DFT results

Crystal  Case  Method  Remark  BDE at 0 K [eV]
gas-phase dissociation AsHPh → AsH + Ph  -  PBE0-D3(BJ)//ωB97X-D3(BJ)  not checked against measurements  3.08
gas-phase dissociation GaCl3(PMe3) → GaCl2(PMe3) + Cl  -  PBE0-D3(BJ)//ωB97X-D3(BJ)  not checked against measurements  4.43
gas-phase CF$_3$SF$_5$ fragmenting into SF$_5$CF$_2$ and atomic fluorine  parent molecule: trifluoromethylsulfur pentafluoride  PBE0-D3(BJ)//ωB97X-D3(BJ)  not checked against measurements  5.07
gas-phase dissociation SnCp(OH) → SnCp + OH  -  ωB97M-V//ωB97X-D3(BJ)  not checked against measurements  4.02
gas-phase dissociation AlCl(OiPr) → Al(OiPr) + Cl  -  CCSD(T)//ωB97X-D3(BJ)  not checked against measurements  2.93
gas-phase SnH$_2$Br$_2$ fragmenting into SnH$_2$Br and atomic bromine  -  ωB97M-V//ωB97X-D3(BJ)  not checked against measurements  3.24
gas-phase C$_2$F$_5$Br fragmenting into CF$_2$BrCF$_2$ and atomic fluorine  parent molecule: bromopentafluoroethane  CCSD(T)//ωB97X-D3(BJ)  not checked against measurements  5.29
gas-phase dissociation pyridine → C5H4N (SMILES [c]1ccncc1) + H  -  CCSD(T)//ωB97X-D3(BJ)  not checked against measurements  4.77
unimolecular gas-phase decomposition of Co(CO)(NO) to Co(NO) + CO  -  CCSD(T)//ωB97X-D3(BJ)  not checked against measurements; some of this molecule's thresholds have a large triples correction; a ground state's spin is unsure; lacks the spin-orbit correction  2.12
gas-phase Mo(O)H$_2$ fragmenting into MoH$_2$ and atomic oxygen  -  CCSD(T)//ωB97X-D3(BJ)  not checked against measurements; some of this molecule's thresholds have a large triples correction  6.57
gas-phase GaFBr fragmenting into GaBr and atomic fluorine  -  r2SCAN-D4//ωB97X-D3(BJ)  not checked against measurements  3.34
gas-phase dissociation Ru(dmpd) → Ru + dmpd  dmpd: 2,4-dimethylpentadienyl  PBE0-D3(BJ)//ωB97X-D3(BJ)  not checked against measurements; an atom's spin-orbit lowering may be too small  2.88
unimolecular gas-phase decomposition of BH(OH) to BH + OH  -  PBE0-D3(BJ)//ωB97X-D3(BJ)  not checked against measurements  5.82
the gas-phase dissociation Ir(CO)(PF3) → Ir(PF3) + CO  -  ωB97M-V//ωB97X-D3(BJ)  not checked against measurements  1.91
the gas-phase dissociation HfCl3(NMe2) → HfCl3 + NMe2  -  B2GP-PLYP-D3(BJ)//ωB97X-D3(BJ)  not checked against measurements  4.33
gas-phase dissociation GaCpCl2 → GaCl2 + Cp  -  r2SCAN-D4//ωB97X-D3(BJ)  not checked against measurements  2.50
gas-phase SiI$_2$ fragmenting into SiI and atomic iodine  -  CCSD(T)//ωB97X-D3(BJ)  not checked against measurements  2.75
the gas-phase dissociation CrS2 → CrS + S  -  B2GP-PLYP-D3(BJ)//ωB97X-D3(BJ)  not checked against measurements; an electronic state is unsure  2.71
gas-phase dissociation Ta(OMe) → Ta + OCH3  -  r2SCAN-D4//ωB97X-D3(BJ)  not checked against measurements; includes a large, rough spin-orbit shift; an atom's spin-orbit lowering may be too small  4.29
gas-phase dissociation SnCl2(NMe3) → SnCl(NMe3) + Cl  -  PBE0-D3(BJ)//ωB97X-D3(BJ)  not checked against measurements  4.13
gas-phase WHF fragmenting into WF and atomic hydrogen  -  r2SCAN-D4//ωB97X-D3(BJ)  not checked against measurements  3.05
the gas-phase dissociation PMe3 → PMe2 + CH3  -  PBE0-D3(BJ)//ωB97X-D3(BJ)  not checked against measurements  3.02
the gas-phase dissociation Ru(allyl)2(CO) → Ru(allyl)2 + CO  -  B2GP-PLYP-D3(BJ)//ωB97X-D3(BJ)  not checked against measurements; a ground state's spin is unsure  2.09
gas-phase SiH$_2$(NiPr$_2$) fragmenting into SiH(NiPr$_2$) and atomic hydrogen  -  ωB97M-V//ωB97X-D3(BJ)  not checked against measurements  2.03
gas-phase BH(NH$_2$) fragmenting into B(NH$_2$) and atomic hydrogen  -  ωB97M-V//ωB97X-D3(BJ)  not checked against measurements  2.85
the gas-phase dissociation W(CO)4(PH3) → W(CO)4 + PH3  -  r2SCAN-D4//ωB97X-D3(BJ)  not checked against measurements  1.62
gas-phase dissociation MePO3H2 → CH2P(O)(OH)2 + H  parent molecule: methylphosphonic acid  r2SCAN-D4//ωB97X-D3(BJ)  not checked against measurements  4.20
gas-phase dissociation InMe(NHtBu) → InMe + NHtBu  -  r2SCAN-D4//ωB97X-D3(BJ)  not checked against measurements  1.38
unimolecular gas-phase decomposition of Ni(CO)$_2$(NH$_3$) to Ni(CO)(NH$_3$) + CO  -  B2GP-PLYP-D3(BJ)//ωB97X-D3(BJ)  not checked against measurements  1.39
gas-phase dissociation ZnCp → Zn + Cp  -  PBE0-D3(BJ)//ωB97X-D3(BJ)  not checked against measurements  0.71
gas-phase dissociation HfCp(OH) → HfCp + OH  -  ωB97M-V//ωB97X-D3(BJ)  not checked against measurements; spin-contaminated  5.75
gas-phase dissociation BMeI2 → BI2 + CH3  -  ωB97M-V//ωB97X-D3(BJ)  not checked against measurements  4.48